Computed values

Calculations on beta-LiVAsO5 (under uniaxial strain of +1.5% in the [100] direction, other dimensions fixed) with PBE yield a largest spin moment on one atom of 0.958 μB, an energy relative to the unstrained cell of 0.349 meV/atom and a uniaxial stress, positive in tension of 1.055 GPa.
With PBE, we obtain for RuCoSi4 [#123] a density of states within about 0.2 eV of the Fermi level of 0.443 states/eV per atom.
With PBE, we obtain for ordered GeS0.5Se0.5 [#166] a volume of 21.3 Å³/atom.
Calculations on Au2CuIn [#25] (at the lattice parameters of Au2AgIn) with PBEsol yield a mean distance to the nearest neighbour of 2.834 Å and a mean distance from the Cu site to its 12 nearest neighbours of 2.955 Å.
Calculations on Zr3Mg [Pm-3n] with SevenNet-0 (machine-learned potential) yield a volume of 22.7 Å³/atom.
In experiments on Mg (P63/mmc), the Poisson's ratio is 0.3 (acoustic wave velocities), the longitudinal speed of sound is 5.77 km/s (ultrasonic) and the transverse speed of sound is 3163 m/s (293 K). With PBEsol, we obtain for α-magnesium a resistivity times mean free path, ρλ (mean over directions) of 9.511 10⁻¹⁶ Ω m², a resistivity times mean free path, ρλ (in the basal plane) of 9.820 10⁻¹⁶ Ω m², a resistivity times mean free path, ρλ (along c) of 8.947 10⁻¹⁶ Ω m², a Poisson's ratio (Hill average) of 0.276, a longitudinal speed of sound in a polycrystal of 6.006 km/s and a transverse speed of sound in a polycrystal of 3.343 km/s.
Calculations on Cd5S2SeTe2 [R3m] (-2.25% uniaxial strain along [0001], other dimensions held) with PET-MAD-S 1.6 (machine-learned potential) (remark: without LO-TO splitting) yield a top optical phonon of 286 cm-1.
With PET-MAD-S 1.6 (machine-learned potential), we obtain for ordered InTe0.5S0.5 [#127] a highest zone-centre vibration of the computed cell of 312.0 cm⁻¹ and an energy relative to the Fmmm order of -14.88 meV/atom.
Calculations on Ti4TaGa4Al [C2/m] (-1% uniaxial strain along [001]) with PBE yield a longest distance from Ti to its first shell of neighbours of 2.864 Å and a mean transverse strain of 0.309 %.
With PBE, we obtain for PdCo5 [P-6m2] a density of states within about 0.2 eV of the Fermi level of 0.949 states/eV per atom, a spin polarisation near the Fermi level of -65.47 % and a largest spin moment on one atom of 1.818 μB.
With r2SCAN, we obtain for GaB2As3 [#44] a lowest optical phonon at the zone centre (negative if imaginary) of 107.7 cm⁻¹.
Calculations on GaAl2AsSb2 [#44] with LDA yield a hole mass (harmonic mean over directions) of 0.135 m_e, a shear modulus (Hill average) of 35.61 GPa, a Young's modulus (Hill average) of 89.40 GPa, a Poisson's ratio (Hill average) of 0.255 and a Vickers hardness (empirical estimate) of 5.377 GPa.
With PW91, we obtain for InGaAlSb3 [#44] (remark: doubtful: it includes the strain energy of another functional's geometry) an energy of formation of -0.16 eV/atom.
Calculations on WMoO4 [P-6m2] with LDA yield a mean electron mass of 0.65 m_e.
Calculations on Sc2InAlN4 [#10] (under uniaxial strain of +1.5% in the [001] direction) with PBE yield a theoretical band gap of 1.42 eV.
Calculations on ordered Ru3Ge0.5Si0.5 [#123] with RPBE yield a net moment of 0.17 μB/atom.
With PET-MAD-S 1.6+D3(BJ) (machine-learned potential), we obtain for InGaS2 [Pm] a volume of 23.6 Å³/atom.
Calculations on potassium chromite (KCrO2) [#166] with PBEsol (remark: not the ground state) yield a net moment of 0.75 μB/atom.
Calculations on CoZnO3 [R-3] (-0.5% uniaxial strain along [0001]) with MACE-MPA-0 (machine-learned potential) yield a volume of 9.7 Å³/atom.
With MS2, we obtain for ordered Ge0.5Sn0.5O [#99] a theoretical smallest direct gap of 1.838 eV.
Calculations on Fe6PtO8 [C2/m] with PBE+U yield an energy of formation of -1.28 eV/atom.
With SCAN, we obtain for Co2PtNi9 [#123] a net moment of 0.91 μB/atom.
Calculations on zinc-blende aluminum arsenide [#216] (under uniaxial strain of +3% in the [001] direction) with PET-MAD-S 1.6 (machine-learned potential) yield an energy relative to the unstrained cell of 4.810 meV/atom and a uniaxial stress, positive in tension of 2.280 GPa.
Calculations on Mn2SbO5 [#2] with PBE+U yield a net moment of 0.88 μB/atom.